First-principles data

We ran HSE06 + one-dimensional multiphonon theory on B on Si's site next to Ga on Si's site in diamond cubic Si (space group Fd-3m) (net spin 0 μB at charge 0 and 1 μB at charge -1) (remark: the spin is unsure; from an extrapolated curve; near or past the s-wave limit, so it only shows fast capture; such values missed their lab check badly, and real capture can be far faster) and found that its hole trapping cross-section at 300 K, direct multiphonon mechanism, trap charge -1 before capture is 1.5e-12 cm², its hole trapping cross-section at 150 K, direct multiphonon mechanism, trap charge -1 before capture is 3.6e-12 cm², its hole trapping cross-section at 450 K, direct multiphonon mechanism, trap charge -1 before capture is 8.6e-13 cm², its hole trapping coefficient at 300 K via direct multiphonon emission, trap charge state -1 prior to capture is 2.3e-05 cm³/s and its apparent activation energy E_σ for hole capture at charge -1, from the cross-section near 300 K is -0.03 eV. We ran HISS + one-dimensional multiphonon theory with HSE06 coupling on O on the C site paired with H at an interstitial site (O_C–H_i) in 4H-SiC (on the quasi-cubic site of C, net spin 0 μB at charge +1 and 1 μB at charge 0, in a metastable form at charge +1) (remark: the carrier changes its orbital on the way; from an extrapolated curve; near or past the s-wave limit, so it only shows fast capture; such values missed their lab check badly, and real capture can be far faster) and found that its direct MPE electron capture cross section at 300 K (initial charge +1) is 2.1e-13 cm². When Be on the Ga site paired with F on the N site (BeGa–FN) in hexagonal GaN (net spin 1 μB at charge 0 and 0 μB at charge -1) is calculated with DD-r2SCAN + one-dimensional multiphonon theory with HSE06 coupling (remark: one charge is never the lowest (negative U); such values missed their lab check badly, and real capture can be far faster), the direct MPE electron capture cross section at 300 K (initial charge 0) is 1e-13 cm². When Al on Ga's site next to a vacancy of O in β-Ga2O3 (space group C2/m) (on the Ga site with 6 O neighbours at a mean 2.00 Å and the O site with 3 Ga neighbours at a mean 1.87 Å, net spin 1 μB at charge +1 and 0 μB at charge 0, in a metastable form at charge +1) is calculated with HSE06 + one-dimensional multiphonon theory (remark: one charge is never the lowest (negative U); the pair isn't bound at some charges; the host also self-traps holes; such values missed their lab check badly, and real capture can be far faster), the hole trapping cross-section at 300 K, direct multiphonon mechanism, trap charge 0 before capture is 1.1e-16 cm², the hole trapping cross-section at 150 K, direct multiphonon mechanism, trap charge 0 before capture is 6.7e-17 cm², the hole trapping cross-section at 450 K, direct multiphonon mechanism, trap charge 0 before capture is 1.8e-16 cm², the hole trapping coefficient at 300 K via direct multiphonon emission, trap charge state 0 prior to capture is 6.4e-10 cm³/s and the apparent activation energy E_σ for hole capture at charge 0, from the cross-section near 300 K is 0.03 eV.